Calculated properties

Within CHGNet 0.3.0 (machine-learned potential), monoclinic Mg2BN2Br (space group No. 15) is found to have an atomic volume of 15.8 Å³ per atom.

Within GGA-PBEsol, tetragonal ordered Ba0.75Ca0.25Se (space group No. 123) (-4.5% strain applied along the [110] axis) is found to have an elastic strain energy of 23.77 meV atom⁻¹ and a σ (uniaxial, tension positive) of -5.605 GPa.

Within optB88-vdW, tetragonal Al2CuAgTe4 (space group No. 82) ((100) in-plane biaxial strain of +3%) is found to have a calculated bandgap energy of 0.84 eV.

Within r²SCAN, monoclinic ordered CuGaS0.5Te1.5 (space group No. 5) (remark: without LO-TO splitting) is found to have a highest phonon wavenumber at q = 0 (without LO–TO splitting) of 301 cm⁻¹.